First-principles data

[r2SCAN meta-GGA] Ti₃N₂ (space group Cmcm, no. 63): calculated band gap = 0.0 eV
[r2SCAN meta-GGA] Cs₃Ge₈Si₁₅ (space group Pm3̄n, no. 223): formation energy = 0.0 eV/atom
[r2SCAN+rVV10] Pd₃CuIn₄ (space group Im3̄m, no. 229), point defect Hᵢ: change of the cell's net moment with one H atom added = 0.00 μB
[r2SCAN meta-GGA] CsCl-type TbMg, point defect Hᵢ (remark: 4f moments left out): binding energy of one added H atom = 0.67 eV, volume that one added H atom takes up = -2.8 Å³, change of the cell's net moment with one H atom added = 0.60 μB
[HSE06 hybrid DFT] Hf₂Sn₃O₁₀ (space group Cmmm, no. 65): calculated band gap = 3.4 eV
[r2SCAN+rVV10] Th₂CF (space group R3̄m, no. 166): bulk modulus = 124 GPa
[r2SCAN+rVV10] In₄Al₄SbAs₇ (space group P2, no. 3): density = 4.85 g/cm³, energy above competing phases = 24 meV/atom, cohesive energy = 3.55 eV/atom
[r2SCAN meta-GGA] KInS₂ (space group R3̄m, no. 166): density = 3.78 g/cm³, cohesive energy = 3.41 eV/atom
[r2SCAN meta-GGA] Li2RuAl (space group F-43m): bulk modulus = 89 GPa
[HSE06 hybrid DFT] Mg₆SnO₈ (space group P4₃32, no. 212): calculated least direct gap = 5.53 eV, density = 4.25 g/cm³, energy above competing phases = 52 meV/atom
[r2SCAN meta-GGA] NbMoO4 (space group P21): shear modulus = 107 GPa, Young's modulus = 281 GPa
[r2SCAN meta-GGA] Li8Th3ZrTe12 (space group P2): volume = 29 Å³/atom
[r2SCAN meta-GGA] PdHf₁₅O₃₂ (space group C2, no. 5): formation energy = -3.6 eV/atom
[r2SCAN+rVV10] In₂VO₄(AsO₄) (space group Amm2, no. 38): net magnetic moment = 0.0 μB/atom
[r2SCAN meta-GGA] Ir₃Te₂Se₆ (space group R3̄, no. 148), (101̄1)-oriented surface: adsorption energy of whole CH4 in r2SCAN = -0.15 eV
[derived from HSE06, and from the study of doping limits (r2SCAN, against HSE06's band edges)] AgZn2GaS4 (space group I-42m): span between the two doping limits = 1.21 eV
[r2SCAN+rVV10] CsDyS₂ (space group P6₃/mmc, no. 194), (101̄0)-oriented surface: surface energy = 0.6 J/m2
[DFT (PBEsol)] TiTaFeCoAs₂ (space group Pmn2₁, no. 31): volume = 15 Å³/atom
[HSEsol] BaLu₂Te₄ (space group Pnma, no. 62): formation energy = -1.7 eV/atom
[r2SCAN meta-GGA] CsRu₄Al₂As₂ (space group P4/mmm, no. 123) (remark: the magnetic order is undecided): largest atomic moment = 0.21 μB, magnetisation = 0.06 T, size of the spin polarisation at Fermi level = 11 %, lead of parallel spins over the best other order = 0.4 meV per magnetic atom
[r2SCAN meta-GGA] CaTh₄N₄ (space group P2/m, no. 10): density = 9.85 g/cm³, energy above competing phases = 108 meV/atom, cohesive energy = 6.43 eV/atom, states at Fermi level = 0.42 per eV per atom
[r2SCAN meta-GGA] WCoSi (space group Pnma, no. 62), (210)-oriented surface, slab: large: adsorption energy of H2O by r2SCAN = -0.89 eV, adsorption energy of NH3 by r2SCAN = -1.34 eV, adsorption energy of H2O less that of NH3 by r2SCAN = 0.45 eV
[r2SCAN meta-GGA] FeNi₆Si (space group P4/mmm, no. 123), (112)-oriented surface: surface energy = 2.1 J/m2
[HSE06 hybrid DFT] Mg2ZnBeTe4 (space group I-4): net magnetic moment = 0.0 μB/atom